Simulation summary

Within PBEsol, monoclinic LuSbAs (C2) is found to have a unit-cell parameter a of 5.775 Å, a b-axis length of 5.637 Å, a unit-cell parameter c of 16.97 Å, a density of 8.939 g/cm³, an average nearest-neighbour interatomic distance of 2.793 Å and an angle between the a and c axes of the conventional cell of 90.08 deg.
Within MACE-MPA-0 (machine-learned potential), NaTe2O6 (Fd-3m) is found to have an E$_{form}$ of -1.25 eV/atom.
orthorhombic Mn$_2$HgSn (Pmmm) (+1.5% biaxial strain in the (100) plane) was studied in PBE, where its DOS near E$_F$ (about ±0.4 eV) equals 0.674 states/eV per atom, its largest local magnetic moment (spin contribution) equals 3.546 μB, its ΔE vs. the undeformed cell equals 2.406 meV atom⁻¹ and its mean in-plane stress (negative in compression) equals 1.383 GPa.
orthorhombic MnFe$_7$B$_4$ (Cmm2) was studied in revTPSS, where its DOS near E$_F$ (about ±0.4 eV) equals 0.748 states/eV per atom, its spin polarization P close to the Fermi level equals -9.50 % and its largest local magnetic moment (spin contribution) equals 1.999 μB.
tetragonal SrSe$_2$ (I4/mmm) was studied in PBE+D3(BJ), where its calculated VBM–CBM gap equals 0.57 eV.
Within RPBE, tetragonal GaSi$_2$VO$_8$ (I-4m2) is found to have an electron band mass of 2.69 m_0.
LaBiAl2O6 (R32) (+2% biaxial strain in the (0001) plane, other dimensions held) was studied in MACE-MPA-0 (machine-learned potential), where its ΔE vs. the undeformed cell equals 12.18 meV atom⁻¹ and its mean in-plane stress (negative in compression) equals 8.346 GPa.
Within PET-OMAD-S (machine-learned potential), trigonal CdHgSeTe (P3m1) is found to have a lowest optical-branch frequency at the BZ center (negative for an imaginary mode) of 21.84 cm⁻¹.
Within PBE, Sn2Si2Ge3C (Cm) (-1.5% biaxial strain in the (100) plane) is found to have a mean atomic volume of 21.6 Å³/atom.
tetragonal Cs$_3$Rb$_2$Br$_2$I$_3$ (I4/mmm) (+1.6% uniaxial strain along [001]) was studied in PBE, where its mean atomic volume equals 50.9 Å³/atom.
Within MACE-MPA-0 (machine-learned potential), KYZr2O6 (P4/mmm) (remark: without LO-TO splitting) is found to have a highest optical phonon frequency at Γ of 802 cm⁻¹.
Within PBEsol, orthorhombic MnFePtNi (Pmmm) (-2.4% biaxial strain in the (001) plane) is found to have a DOS near E$_F$ (about ±0.4 eV) of 0.919 states/eV per atom, a largest local magnetic moment (spin contribution) of 2.998 μB, a ΔE vs. the undeformed cell of 13.33 meV atom⁻¹ and a mean in-plane stress (negative in compression) of -7.674 GPa.
cubic LuCu$_2$Tl (Fm-3m) was studied in PBEsol, where its mean atomic volume equals 17.1 Å³/atom.
A sheet of V2SbPSe6 was studied in revPBE (remark: doubtful), where its electron work function equals 4.93 eV.
Within LDA, YSc2N3 (C2/m) (-1.5% uniaxial strain along [010]) is found to have a unit-cell parameter a of 16.85 Å, a b-axis length of 3.184 Å, a unit-cell parameter c of 5.618 Å, a density of 5.163 g/cm³, an average nearest-neighbour interatomic distance of 2.244 Å and a shortest center-to-vertex distance in the Sc coordination polyhedron of 2.221 Å.
Within PBE, a sheet of InGaSSe (-0.5% biaxial strain in its plane) (remark: doubtful) is found to have an electron affinity of 4.62 eV.